compound  symmetry  functional  result
intermetallic La2YPd4Sn3  P-4m2, no. 115  r²SCAN  field gradient Vzz (La) 6.37 ×10²¹ V/m²; field gradient's asymmetry (La) 0.19; quadrupole coupling size (La) 31.7 MHz; highest NQR line (La) 6.78 MHz; field gradient Vzz (Y) 11.2 ×10²¹ V/m²; field gradient's asymmetry (Y) 0.00
ordered HgSe0.8S0.2  R3m, no. 160  r2SCAN+rVV10  field gradient Vzz (S) -1.80 ×10²¹ V/m²; field gradient's asymmetry (S) 0.00; quadrupole coupling size (S) 3.01 MHz; highest NQR line (S) 1.51 MHz
C7H15B10N  P-1  r2SCAN+rVV10  field gradient Vzz (N) -9.72 ×10²¹ V/m²; field gradient's asymmetry (N) 0.32; quadrupole coupling size (N) 4.80 MHz; highest NQR line (N) 3.98 MHz
francium potassium aluminum fluoride Fr2KAl3F12  R-3m, no. 166  r²SCAN  field gradient Vzz (Al) -2.98 ×10²¹ V/m²; field gradient's asymmetry (Al) 0.08; quadrupole coupling size (Al) 10.6 MHz; highest NQR line (Al) 3.16 MHz